First-principles data

According to r2SCAN meta-GGA, Al₆Ag₆Ca (Immm) has a mean net atomic charge of Ca from Bader analysis of 1.38 e, a mean net atomic charge of Ag from Bader analysis of -0.89 e and a mean net atomic charge of Al from Bader analysis of 0.66 e.
According to r²SCAN+rVV10, NpCl3F (C2/m) has a mean net atomic charge of Np from Bader analysis of 2.44 e, a mean net atomic charge of Cl from Bader analysis of -0.60 e and a mean net atomic charge of F from Bader analysis of -0.63 e.
According to r2SCAN meta-GGA, Sn₄Cu₃IrCa₂ (P4̄m2) has a mean net atomic charge of Ca from Bader analysis of 1.44 e, a mean net atomic charge of Ir from Bader analysis of -1.28 e, a mean net atomic charge of Cu from Bader analysis of -0.40 e and a mean net atomic charge of Sn from Bader analysis of -0.10 e.
According to r2SCAN meta-GGA, Sc2InO (Cmcm) has a mean net atomic charge of Sc from Bader analysis of 1.54 e, a mean net atomic charge of In from Bader analysis of -1.56 e and a mean net atomic charge of O from Bader analysis of -1.52 e.
At the r2SCAN meta-GGA level, CoFeCaGe₂ (I4̄m2) shows a mean net atomic charge of Ca from Bader analysis of 1.40 e, a mean net atomic charge of Fe from Bader analysis of 0.17 e, a mean net atomic charge of Co from Bader analysis of -0.16 e and a mean net atomic charge of Ge from Bader analysis of -0.70 e.
At the r2SCAN meta-GGA level, Al₂GaPdLa (Imm2) shows a mean net atomic charge of La from Bader analysis of 1.47 e, a mean net atomic charge of Pd from Bader analysis of -2.09 e, a mean net atomic charge of Ga from Bader analysis of -0.48 e and a mean net atomic charge of Al from Bader analysis of 0.55 e.
At the r2SCAN meta-GGA level, Ga₂CuHf (Cmcm) shows a mean net atomic charge of Hf from Bader analysis of 1.47 e, a mean net atomic charge of Cu from Bader analysis of -0.57 e and a mean net atomic charge of Ga from Bader analysis of -0.45 e.
According to r²SCAN+rVV10, Ba2Sr3CaTe6 (C2/m) has a mean net atomic charge of Ba from Bader analysis of 1.39 e, a mean net atomic charge of Sr from Bader analysis of 1.49 e, a mean net atomic charge of Ca from Bader analysis of 1.51 e and a mean net atomic charge of Te from Bader analysis of -1.46 e.
At the r2SCAN meta-GGA level, ZrMgN₂ (Pnma) shows a mean net atomic charge of Mg from Bader analysis of 1.71 e, a mean net atomic charge of Zr from Bader analysis of 2.31 e and a mean net atomic charge of N from Bader analysis of -2.01 e.
According to r²SCAN+rVV10, BiSn₂La₆Se₃ (C2/m) has a mean net atomic charge of La from Bader analysis of 1.56 e, a mean net atomic charge of Sn from Bader analysis of -1.75 e, a mean net atomic charge of Bi from Bader analysis of -1.56 e and a mean net atomic charge of Se from Bader analysis of -1.42 e.
According to r2SCAN meta-GGA, Al₃IrLa₂ (R3̄m) has a mean net atomic charge of La from Bader analysis of 1.17 e, a mean net atomic charge of Ir from Bader analysis of -2.64 e and a mean net atomic charge of Al from Bader analysis of 0.10 e.
At the r2SCAN meta-GGA level, Ga₄Ru₂Y₃ (C2/m) shows a mean net atomic charge of Y from Bader analysis of 1.64 e, a mean net atomic charge of Ru from Bader analysis of -1.46 e and a mean net atomic charge of Ga from Bader analysis of -0.50 e.
At the r2SCAN meta-GGA level, CuCo₃Sc₂ (R3̄m) shows a mean net atomic charge of Sc from Bader analysis of 1.48 e, a mean net atomic charge of Co from Bader analysis of -0.73 e and a mean net atomic charge of Cu from Bader analysis of -0.77 e.
According to r2SCAN meta-GGA, InPtTm (P6̄2m) has a mean net atomic charge of Tm from Bader analysis of 1.67 e, a mean net atomic charge of Pt from Bader analysis of -1.79 e and a mean net atomic charge of In from Bader analysis of 0.12 e.
At the r2SCAN meta-GGA level, HfSc₂ (C2/m) shows a mean net atomic charge of Sc from Bader analysis of 0.96 e and a mean net atomic charge of Hf from Bader analysis of -1.92 e.
According to r2SCAN meta-GGA, TaZr₂Ca₃N₆ (C2/m) has a mean net atomic charge of Ca from Bader analysis of 1.40 e, a mean net atomic charge of Zr from Bader analysis of 2.25 e, a mean net atomic charge of Ta from Bader analysis of 2.47 e and a mean net atomic charge of N from Bader analysis of -1.86 e.